{"formula": "trigonal SnMoS3Se", "sg": "P3m1", "xc": "PBE+D3(BJ)", "formation energy [eV per atom]": -0.45}
{"formula": "orthorhombic FeNiB2", "sg": "Pmn2_1", "case": "+6.75% shear strain between [001] and [010]", "xc": "WC", "calculated band-gap energy [eV]": 0.00}
{"formula": "orthorhombic CsLaSi4", "sg": "Pmmm", "xc": "DFT-PBEsol", "mass density [g cm⁻³]": 3.918, "mean NN distance [Å]": 2.706, "a [Å]": 3.928, "b-axis length [Å]": 4.418, "c lattice constant [Å]": 9.380, "mean Cs-site bond distance (CN = 16) [Å]": 3.943}
{"formula": "rhombohedral ScBiAl2O6", "sg": "R3", "case": "+1% biaxial strain in the (0001) plane", "xc": "DFT-PBE", "ε_⊥ (normal to the (0001) plane) [%]": -0.582}
{"formula": "GeSe2", "case": "isolated sheet", "xc": "DFT (LDA)", "average in-plane Young's modulus of the sheet [N/m]": 51.75}
{"formula": "orthorhombic Ag6ZnSn", "sg": "Pmm2", "case": "-1.2% biaxial strain in the (100) plane", "xc": "PET-OMAD-S (machine-learned potential)", "volume [Å³ per atom]": 16.8}
{"formula": "TiCoNiAl", "sg": "P4mm", "xc": "DFT-r2SCAN", "magnetization M [Bohr magnetons per atom]": 0.32}
{"formula": "rhombohedral ordered Sn0.25Si0.75", "sg": "R3m", "xc": "HSE06@PBE", "remark": "doubtful: the step to a band edge, which was taken from another method's bands, may not hold here", "calculated minimum direct energy gap [eV]": 0.913}
{"formula": "trigonal Ru4Pt", "sg": "P-3m1", "xc": "PET-OMat-S (machine-learned potential)", "volume [Å³ per atom]": 14.2}
{"formula": "SnMoO4", "sg": "Cmmm", "case": "+1.5% biaxial strain in the (001) plane", "xc": "MACE-MPA-0 (machine-learned potential)", "strain-induced change in total energy [meV atom⁻¹]": 3.747, "mean biaxial stress (tension positive) [GPa]": 3.147}
{"formula": "rhombohedral ZnSnBi2", "sg": "R3m", "xc": "LDA+SOC", "remark": "doubtful: it includes the strain energy of another functional's geometry", "formation energy [eV per atom]": 0.14}
{"formula": "orthorhombic ordered Si0.5Ge0.5", "sg": "Imm2", "case": "-2% biaxial strain in the (001) plane", "xc": "DFT-PBEsol", "calculated band-gap energy [eV]": 0.00, "experiment": "Si0.5Ge0.5 (alloy, amorphous): optical gap = 1.43 eV (film, hydrogenated a-Si,Ge:H, about 50 at.% Ge, magnetron sputtered, Tauc plot)"}